DFT results

Within r²SCAN, MAX-phase GaMn₂C is found to have a density of 7.028 g/cm³, a mean distance to the nearest neighbour of 2.151 Å, a lattice constant a of 2.885 Å, a lattice constant c of 12.56 Å and a mean distance from the Mn site to its 3 nearest neighbours of 1.985 Å. Measurements on it find a density of 6.96 g/cm³ (theoretical density from lattice parameters) and a = 2.9, c = 12.55 Å. MgGeF6 (Fm-3m) was studied in PET-MAD-S 1.6 (machine-learned potential) (remark: without LO-TO splitting), where its highest zone-center phonon equals 698 cm-1.